First-principles data

When a Si_O center in rutile germanium dioxide (space group P4₂/mnm) (chemical potentials referenced to the elemental phases) is calculated with HSE06 hybrid DFT (remark: an unsure finite-size correction; not checked against measurements), the formation energy (charge +6, Fermi level at VBM) is -7.21 eV.

We ran r²SCAN with HSE06 band edges on a Mnᵢ center in Aurivillius-phase strontium bismuth tantalate (space group Cmc2₁) (at the chemical-potential limit giving the lowest formation energy, Δμ(Mn) = -2.02 eV (elemental reference)) (remark: a lower state may be missing; an unsure finite-size correction; not checked against measurements) and found that its formation energy (charge +7, Fermi level at VBM) is -9.84 eV.